* HfSiO4 (I41/amd), F at the O position next to a vacancy on the O sublattice, charge -1, atom: F with 2 Hf at 2.06 to 2.21 Å, 1 O at 2.38 Å and 1 Si at 2.59 Å, part of the defect: DFT-r2SCAN Bader charge of F (ground state) -0.77 e
* initially bare tetragonal SrTiO3(001), SrO-ended, after replacing 2.5 O per nm² by S, periodic surface cell, 1.21 nm² in area: r2SCAN+rVV10 mean Bader charge before the modification (surface Ti bonded to 1 S of the added atoms) 2.32 e, mean Bader charge after the modification (surface Ti bonded to 1 S of the added atoms) 2.27 e, mean length of the intact back bonds to O before the modification (surface Ti bonded to 1 S of the added atoms) 1.957 Å, mean length of the intact back bonds to O after the modification (surface Ti bonded to 1 S of the added atoms) 1.915 Å